amorphous Sb49Te51 / r2SCAN with HSE06's shift (remark: a learned potential made the glass) / n (λ = 1550 nm) 5.141
amorphous Sb₃₁Te₃₇Se₃₂ / r2SCAN with HSE06's shift (remark: a learned potential made the glass; this method missed its lab check) / n (λ = 1550 nm) 4.066